r2SCAN run on MoTa4Ti in No. 12, [100] axis strained uniaxially by -0.75% finished: a-axis lattice constant = 10.21 Å, lattice constant b = 3.237 Å, c-axis lattice parameter = 6.637 Å, mass per unit volume = 13.82 g/cm^3, mean distance to the closest neighbouring atom = 2.773 Å, shortest bond length from Mo to its first coordination sphere = 2.722 Å
HSE06 run on ZnLaPtAu in R3m, on the lattice of MgLaPtAu finished: theoretical band-gap energy = 0.00 eV
MACE-MPA-0 (machine-learned potential) run on NbCrSr2O6 in No. 12 (remark: not the ground state) finished: lowest zone-center optical phonon frequency (negative if imaginary) = 42.95 cm⁻¹
rev-vdW-DF2 run on rock-salt ScS, [001] axis strained uniaxially by -1.5% (remark: without LO-TO splitting) finished: ω_max(Γ) = 353 cm⁻¹